HSE run on α-quartz GeO2 (P3121), Hf dopant on a Ge site neighboring a missing Ge atom, charge -1, spin 1/2, about C1 symmetry, nucleus: O with 1 O at 1.31 Å and 1 Ge at 1.85 Å, 1.31 Å from the atom with the most spin finished: net p spin on the atom (in its PAW sphere) = 0.251 electrons
RPBE//rev-vdW-DF2 run on elementary step SiH3Cl* → SiH3* + Cl* on CoSi(100) (Co/Si termination) precovered with 8.5 Cl nm⁻², cell cross-section 1.17 nm^2 (remark: the surface itself rearranges; the layer rearranges into a higher form than its reference, and a lower one may exist; the saddle has no imaginary mode on a rigid slab) finished: reverse activation barrier from the separately adsorbed products = 2.11 eV
r²SCAN run on BeCu (Pm-3m), brittle cleavage parallel to the (100) crystallographic plane, cleavage between adjacent Cu and Be planes spaced 1.34 Å apart (remark: not checked against measurements) finished: relaxed work of separation (both faces together, in the 1×1 cell) = 4.16 J/m², rigid work of separation (both faces together, unrelaxed) = 4.35 J/m², peak traction (in rigid separation) = 25.7 GPa, opening at the peak traction = 0.71 Å, rigid work of separation per broken bond = 0.32 eV
DD-PBE0 on HSE06 geometries run on monoclinic HfO2 (P21/c), C dopant on an O site neighboring a Sc dopant on a Hf site, charge +1, spin 1, on the O site with 3 Hf at a mean 2.08 Å, about C1 symmetry, nucleus: O with 1 C at 1.32 Å, 1 Sc at 2.19 Å and 2 Hf at 2.32 to 2.76 Å, 1.32 Å from the atom with the most spin (remark: the ground state is unsure) finished: isotropic ¹⁷O hyperfine coupling a = -13.1 MHz, axial ¹⁷O hyperfine coupling b (A∥ = a + 2b) = 11.3 MHz, quadrupole coupling eQVzz/h of ¹⁷O = -6.17 MHz, net spin on the atom (in its Voronoi cell) = 0.269 electrons
r²SCAN+rVV10 run on adsorbed Ag monomer on compressively strained Cu(100) (3%, biaxial) (remark: this method missed its lab check on metal adatoms) finished: adsorption energy from the free atom (negative if bound) = -2.842 eV
r²SCAN run on a-GaZnO (Ga:Zn = 1:1), Ga atom (neighbours O at 1.95, 1.96, 1.98 and 2.12 Å; H at 1.55 Å; nearest metal Ga at 2.82 Å; 1.55 Å from the defect) at interstitial H (charge -1; as H on metal; nearest metals Ga at 1.5 Å, Zn at 2.1 Å, Ga at 2.7 Å, Zn at 2.9 Å and Ga at 3.1 Å) (remark: not checked against measurements; a learned potential made the glass; usually not the lowest form at this charge; includes a lasting rearrangement of the glass; without the cell's charged background, about 0.2 eV higher per unit of positive charge; with the core hole its sign may differ) finished: initial-state Ga 1s binding-energy shift (relative to its element's mean in the defect-free film) = 0.03 eV, initial-state Ga 1s binding-energy shift (relative to the same atom without the defect) = -0.30 eV
HSE06-D3(BJ)//r²SCAN+rVV10 run on hydroxylated rutile SnO2(110) with 4.7 terminal OH and 4.7 μ-OH per nm², reaction O-H* + Sn(OMe)4 → O-Sn(OMe)3* + MeOH (first ligand exchange), periodic surface cell, 1.29 nm² (remark: r2SCAN+rVV10 missed its lab check on barriers; a barrierless path may exist; a lower path may exist; other bonds change too; sensitive to the slab's thickness) finished: activation barrier (from the adsorbed state) = 0.52 eV, transition-state energy (relative to the separated reactants) = -1.44 eV, reverse barrier (from the adsorbed products) = 0.02 eV, overall barrier (largest rise from any state to a later one, desorption included) = 1.09 eV
PBE0-D3(BJ)/SMD//B3LYP-D4 run on OH⁻ attack on an Al(NH2)2(NH3)-NHAl(NH2)2(NH3) cluster representing AlN with Al–N bond rupture in aqueous medium, hydrolysis reaction, 3 additional explicit waters, etchant concentration 1 mol/L (remark: this method missed its lab check; the change with temperature is unreliable; a structure keeps a stray imaginary mode; the metal has fewer neighbors than in many solids, so may react far more easily than its film; the metal may hold too few waters; ωB97M-V's barriers on metals are below measured ones; forms with a further bridge, which can be much lower, were left out) finished: log10 of the Eyring rate per bond in s⁻¹ (80 °C, 1 mol/L of etchant) = 7.7
HSE run on h-BN (P63/mmc), O on N's site next to a vacancy of B, at the measured lattice, charge 0, spin 1, about C2v symmetry finished: net spin on all the B atoms = 0.04 electrons, net spin on all the N atoms = 1.92 electrons, net spin on all the O atoms = 0.04 electrons
r²SCAN run on amorphous indium gallium zinc oxide with an atomic ratio of In:Ga:Zn = 1:3:6, H atom (neighbours Zn at 1.64 Å (which has 4 O), In at 1.95 Å (5 O); nearest O at 2.60 and 2.64 Å; H at 2.12 Å) at an O vacancy holding two H (charge 0; as two H on metals; the missing O was bonded to 3 In and 1 Zn; nearest metals Zn at 2.3 Å, In at 2.3 Å, In at 2.4 Å, In at 2.5 Å and In at 3.0 Å) (remark: such values missed their lab check, which had only other elements; a learned potential made the glass) finished: quadrupole coupling C_Q of ²H = 0.053 MHz, field-gradient asymmetry η = 0.46
B3LYP-D4/C-PCM with no outer waters run on [SbOF3(OH)2]2- (solvent: water), oct., spin mult. 1 finished: highest harmonic wavenumber = 3776 cm-1
r²SCAN run on InGaZnO4 (amorphous, low density, 4.75 g/cm³), O atom (bonded to 1 In, 1 Ga and 2 Zn; 3.11 Å from the defect) at an O vacancy (charge +2; the missing O was bonded to 1 In, 1 Ga and 2 Zn; nearest metals Zn at 1.9 Å, Ga at 2.2 Å, In at 2.6 Å, Zn at 2.7 Å and Zn at 3.0 Å) (remark: such values missed their lab check; a learned potential made the glass; includes a lasting rearrangement of the glass) finished: quadrupole coupling C_Q of ¹⁷O = 3.83 MHz, field-gradient asymmetry η = 0.33